Calculated properties

When Ni7Pt5 [P2] is calculated with r2SCAN, the maximum magnetic moment on an individual atom is 0.99 μB, the magnetisation μ$_{0M}$ is 0.56 T, the modulus of the electron spin polarization P(E$_F$) is 63 % and the energy gain of the FM state over the most stable alternative spin configuration is 40 meV per magnetic atom.
When Ni2Ir5Au2 [P-3m1] is calculated with r2SCAN (remark: the magnetic order is undecided), the maximum magnetic moment on an individual atom is 0.71 μB, the magnetisation μ$_{0M}$ is 0.00 T, the modulus of the electron spin polarization P(E$_F$) is 0.00 % and the energy gain of the FM state over the most stable alternative spin configuration is -1 meV per magnetic atom.
When orthorhombic VAlMgO$_4$ [Imma] is calculated with r2SCAN, the maximum magnetic moment on an individual atom is 1.52 μB, the magnetisation μ$_{0M}$ is 0.00 T and the energy gain of the FM state over the most stable alternative spin configuration is -33 meV per magnetic atom.
When orthorhombic Ga$_4$Co$_3$ [Amm2] is calculated with r2SCAN, the maximum magnetic moment on an individual atom is 0.74 μB, the magnetisation μ$_{0M}$ is 0.00 T and the modulus of the electron spin polarization P(E$_F$) is 0.00 %.